Simulation summary

We ran r²SCAN on NbZrHf2O8 (space group P-4m2, no. 115) (remark: doubtful: it includes the strain energy of another functional's geometry) and found that its E_form is -3.5 eV atom⁻¹.
When cristobalite-type boron orthophosphate (space group I-4, no. 82) (biaxial ε∥ = +0.75%, (001) plane) is calculated with r2SCAN+D3(BJ), the ΔE vs. the undeformed cell is -0.070 meV/atom and the mean in-plane normal stress in the tension-positive convention is 0.679 GPa.
When NbWO4 (space group Pmn21) (+3.6% biaxial strain in the (001) plane) is calculated with GGA-PBE, the V/N is 12 Å^3/atom.
We ran GGA-PBEsol on Re2Hf (space group P63/mmc, no. 194) (biaxial ε∥ = +0.75%, (0001) plane) and found that its ε⊥ (normal to the (0001) plane) is -0.719 %.
When a sheet of GeSb2Se2Te2 is calculated with r2SCAN+rVV10 (remark: doubtful), the electron affinity is 5.6 eV.
When InGaAl2P4 (space group R3m) (-3% biaxial strain in the (0001) plane, other dimensions held) is calculated with GGA-PBEsol (remark: without LO-TO splitting), the highest Γ-point phonon frequency is 484 1/cm.
We ran PBE+D3(BJ) on ordered Sc2Se1.5Te1.5 (space group P2/m, no. 10) and found that its V/N is 26 Å^3/atom.
When α-germanium(II) telluride (biaxial ε∥ = -1.6%, (0001) plane) is calculated with MACE-MPA-0 (machine-learned potential), the ΔE vs. the undeformed cell is 3.028 meV/atom and the mean in-plane normal stress in the tension-positive convention is -1.044 GPa.
We ran r²SCAN on beta-tin germanium and found that its density of states within about 0.2 eV of the Fermi energy is 0.365 states/eV per atom and its avg. Fermi velocity vF is 14.09 10⁵ m/s.
When LiZnFeF6 (space group P-31c) is calculated with r²SCAN, the highest spin moment of any atom is 4.290 Bohr magnetons.
We ran PBE+D3(BJ) on ReNbS2Se2 (space group P3m1, no. 156) and found that its total magnetic moment per atom is 0.1 μB per atom.
We ran r²SCAN on TiZrHf2Si4 (space group Pm, no. 6) (biaxial ε∥ = +0.8%, (010) plane) and found that its density of states within about 0.2 eV of the Fermi energy is 0.245 states/eV per atom, its ΔE vs. the undeformed cell is 1.956 meV/atom and its mean in-plane normal stress in the tension-positive convention is 2.292 GPa.
When 4H-zinc monosulfide (space group P63mc, no. 186) (biaxial ε∥ = -3%, (0001) plane) is calculated with HSE06@PBE, the calculated bandgap energy is 3.2 eV. In experiments on unstrained ZnS (4H, P63mc), the band gap is 3.85 eV.
We ran GLLB-SC on Pb2ZrTiO6 (space group P4mm) and found that its calculated direct band gap is 4.557 eV.
When ZnMgSSe (space group R3m, no. 160) is calculated with HSE06@PBE, the calculated bandgap energy is 2.8 eV.
We ran PET-OMat-S (machine-learned potential) on zinc-blende aluminum monophosphide (biaxial ε∥ = +2%, (001) plane) and found that its V/N is 21 Å^3/atom.
We ran GGA-PBE on WVO4 (space group P2/m) (+0.75% uniaxial strain along [001]) and found that its a is 4.739 angstrom, its unit-cell parameter b is 2.852 angstrom, its c is 4.805 angstrom, its ρ is 7.644 g/cm3, its average distance from each atom to its closest neighbor is 1.969 angstrom and its shortest center-to-vertex distance in the V coordination polyhedron is 1.982 angstrom.
When Ga2Co3Mn3 (space group P-4m2, no. 115) is calculated with PET-OMat-S (machine-learned potential), the compression modulus is 120 GPa.
We ran GGA-PBE on In2Zn2CdO6 (space group R3m, no. 160) (biaxial ε∥ = +1.6%, (11-20) plane) and found that its calculated bandgap energy is 0.3 eV.
When Al4CuRu (space group P21/m, no. 11) (-3% uniaxial deformation along [001]) is calculated with PET-MAD-S 1.6 (machine-learned potential), the ΔE vs. the undeformed cell is 6.240 meV/atom and the uniaxial stress (tension positive) is -3.747 GPa.
We ran PBE+U on MnInCa2O5 (space group Ima2, no. 46) and found that its total magnetic moment per atom is 0.4 μB per atom.
When In2P3 (space group C2/m, no. 12) is calculated with GGA-PBEsol, the ρ is 4.740 g/cm3, the average distance from each atom to its closest neighbor is 2.400 angstrom, the a is 5.837 angstrom, the unit-cell parameter b is 17.26 angstrom, the c is 4.661 angstrom and the lattice parameter β (conventional cell) is 105.8 deg.
We ran PBE+D3(BJ) on Sn2S2SeTe (space group P3m1) (-1% uniaxial strain along [0001]) and found that its a is 3.802 angstrom, its c is 23.95 angstrom, its ρ is 5.627 g/cm3, its average distance from each atom to its closest neighbor is 2.699 angstrom, its shortest center-to-vertex distance in the Sn coordination polyhedron is 2.619 angstrom and its longest center-to-vertex distance in the Sn coordination polyhedron is 2.932 angstrom.
We ran GGA-PBEsol on Al4PSb2As (space group Pmm2, no. 25) (pressure: 4 GPa) (remark: without LO-TO splitting) and found that its highest Γ-point phonon frequency is 417 1/cm.
When ordered Cd0.5Zn0.5Te (space group P3m1, no. 156) (+1.6% strain along the [1-100] axis, no transverse cell relaxation) is calculated with GGA-PBEsol, the average distance from each atom to its closest neighbor is 2.690 angstrom, the shortest center-to-vertex distance in the Cd coordination polyhedron is 2.785 angstrom and the longest center-to-vertex distance in the Cd coordination polyhedron is 2.812 angstrom.
We ran SevenNet-0 (machine-learned potential) on ordered In0.625Al0.375P (space group R3m, no. 160) (ordered R3m structure with 25% unlike-atom pairs) and found that its V/N is 24 Å^3/atom.
When GeTiO4 (space group F-43m, no. 216) is calculated with rigid-ion Morse (force field), the Hill shear modulus is 28.65 GPa, the Hill-averaged Young's modulus is 78.68 GPa, the elastic stiffness coefficient c11 is 123.1 GPa, the elastic stiffness coefficient c12 is 93.24 GPa, the elastic stiffness coefficient c44 is 44.27 GPa and the Hill-averaged Poisson ratio is 0.373.
We ran GGA-PBE on Cr2FeKO8 (space group C2/m, no. 12) (biaxial ε∥ = -1%, (001) plane) and found that its a is 8.855 angstrom, its unit-cell parameter b is 5.473 angstrom, its c is 7.905 angstrom, its ρ is 2.839 g/cm3, its average distance from each atom to its closest neighbor is 1.780 angstrom and its shortest center-to-vertex distance in the Cr coordination polyhedron is 1.619 angstrom.
When HfZn2SiO6 (space group R3, no. 146) is calculated with GW (G0W0@PBE), the calculated bandgap energy is 5.4 eV.
When IrPt3Si4 (space group Pm, no. 6) (biaxial ε∥ = -3%, (001) plane) is calculated with MACE-MPA-0 (machine-learned potential), the V/N is 15 Å^3/atom.
We ran GGA-PBE on In5CuO8 (space group F-43m, no. 216) (+1% uniaxial deformation along [001]) and found that its density of states within about 0.4 eV of the Fermi energy is 0.231 states/eV per atom, its ΔE vs. the undeformed cell is 0.362 meV/atom and its uniaxial stress (tension positive) is 0.932 GPa.
We ran TPSS on bismuth antimonate (space group P-4m2, no. 115) and found that its density of states within about 0.2 eV of the Fermi energy is 0.231 states/eV per atom.